## Mg6SeSTe4 (Cm)
DFT (r2SCAN) results
directional harmonic mean hole mass ⟨1/m_h*⟩⁻¹: 0.733 m_e
ΔE_mix vs. Imm2 Mg3STe2 and Imm2 Mg3SeTe2: 0.472 meV/atom

## AuNbS3 (Cmcm), neutral vacant gold site (Va_{Au}), 30-atom supercell, elemental reference states
DFT (PBEsol) results
ΔE_f: 0.37 eV

## h-ScRuSi, bismuth incorporated on the silicon sublattice (Bi_{Si}) (9-fold site), substituted fraction x = 1/9
rMS-RPBEl results
density of states within about 0.4 eV of the Fermi energy: 0.324 states/eV per atom

## (10-11)-oriented Pt2PdIn4 surface (R-3m), film thickness 3.6 Å
hybrid DFT (HSE06) results
remark: doubtful: it includes the strain energy of another functional's geometry
E_surf: 0.75 J/m2